Computed values

Formula, Symmetry, Case, Functional, Remark, Result
intermetallic Sr2CaCu, "P4mm, No. 99", -, DFT (r2SCAN), -, "orientationally averaged unscreened plasma frequency 3.460 eV; intraband plasma energy for polarisation parallel to the basal plane 3.244 eV; bare c-axis plasma frequency ωp,c 3.854 eV; direction-averaged resistivity scaling figure of merit (ρ0λ) 21.80 10⁻¹⁶ Ω m²; bulk resistivity × MFP, basal plane 22.75 10⁻¹⁶ Ω m²; ρ0 × λ (∥ c) 20.13 10⁻¹⁶ Ω m²"
Ga2SbN2As, P3m1, on the lattice of Ga2AlN2As, DFT (r2SCAN), doubtful, orientationally averaged unscreened plasma frequency 3.526 eV; intraband plasma energy for polarisation parallel to the basal plane 3.851 eV; ρ0 × λ (∥ c) 28.36 10⁻¹⁶ Ω m²
hafnium germanide Hf2Ge, "I4/mcm, No. 140", +1.5% axial strain in the [100] direction, DFT-PBEsol, -, orientationally averaged unscreened plasma frequency 3.724 eV; direction-averaged resistivity scaling figure of merit (ρ0λ) 18.61 10⁻¹⁶ Ω m²; total energy per atom referenced to zero strain 2.903 meV atom⁻¹; axial stress under uniaxial loading (tensile positive) 3.227 GPa
intermetallic TaPtCu4, "F-43m, No. 216", -, DFT-PBEsol, -, orientationally averaged unscreened plasma frequency 3.925 eV; direction-averaged resistivity scaling figure of merit (ρ0λ) 11.33 10⁻¹⁶ Ω m²; Voigt-Reuss-Hill Poisson ratio ν_VRH 0.305; longitudinal acoustic velocity (polycrystalline average) 5.072 km s⁻¹; transverse elastic wave velocity in the polycrystal 2.684 km s⁻¹; Debye temperature from elastic constants 383.8 K
In2GaTe2Se, "P-3m1, No. 164", -, DFT (r2SCAN), -, "orientationally averaged unscreened plasma frequency 5.863 eV; intraband plasma energy for polarisation parallel to the basal plane 5.976 eV; bare c-axis plasma frequency ωp,c 5.630 eV; direction-averaged resistivity scaling figure of merit (ρ0λ) 13.34 10⁻¹⁶ Ω m²; bulk resistivity × MFP, basal plane 12.94 10⁻¹⁶ Ω m²; ρ0 × λ (∥ c) 14.22 10⁻¹⁶ Ω m²"
LaAuGe2, R-3m, -, DFT (r2SCAN), doubtful, "orientationally averaged unscreened plasma frequency 3.128 eV; intraband plasma energy for polarisation parallel to the basal plane 3.296 eV; bare c-axis plasma frequency ωp,c 2.762 eV"
gold palladium tin antimonide AuPd2Sn2Sb, "R-3m, No. 166", constrained to the AuIn2Sn2Sb lattice, DFT (r2SCAN), -, "orientationally averaged unscreened plasma frequency 4.492 eV; intraband plasma energy for polarisation parallel to the basal plane 4.892 eV; bare c-axis plasma frequency ωp,c 3.559 eV; direction-averaged resistivity scaling figure of merit (ρ0λ) 17.78 10⁻¹⁶ Ω m²; bulk resistivity × MFP, basal plane 16.55 10⁻¹⁶ Ω m²; ρ0 × λ (∥ c) 20.89 10⁻¹⁶ Ω m²"
LaCuGe2, R-3m, -, DFT-PBEsol, doubtful, "orientationally averaged unscreened plasma frequency 3.039 eV; intraband plasma energy for polarisation parallel to the basal plane 3.309 eV; bare c-axis plasma frequency ωp,c 2.410 eV"